Calculated properties

Calculations on orthorhombic Mg3PtPd(110) (Cmcm) (8.8 Å thick) with optPBE-vdW (remark: doubtful: it includes the strain energy of another functional's geometry) yield a surface energy of 1.17 J/m².

With WC, we obtain for tetragonal BaCaPb(101) (P4/nmm) (4.4 Å thick) (remark: doubtful: it includes the strain energy of another functional's geometry) a surface energy of 0.52 J/m².

With SevenNet-l3i5 (machine-learned potential), we obtain for tetragonal Ba5Sr4Mg(101) (P4/mmm) (17.2 Å thick) a surface energy of 0.13 J/m².

With PET-OMat-S (machine-learned potential), we obtain for tetragonal MoCu4(110) (I4/mmm) (5.4 Å thick) a surface energy of 1.95 J/m².

With hybrid DFT (HSE06), we obtain for hexagonal ordered Ba0.5Ca0.5Ni2Ge(11-20) (P-6m2) (8.1 Å thick) (remark: doubtful: it includes the strain energy of another functional's geometry) a surface energy of 1.15 J/m².

With HISS, we obtain for the (100) surface of Hf2Cu2Ga (P4/mbm) (13.0 Å film) (remark: doubtful: it includes the strain energy of another functional's geometry) a surface energy of 2.01 J/m².

Calculations on monoclinic Sr2CoReO6(010) (P2_1/c) (5.5 Å thick) with CHGNet 0.3.0 (machine-learned potential) (remark: not the ground state) yield a surface energy of 0.58 J/m².

With DFT (LDA), we obtain for rhombohedral LiSnAs(10-11) (R-3m) (3.6 Å thick) (remark: doubtful: it includes the strain energy of another functional's geometry) a surface energy of 0.62 J/m².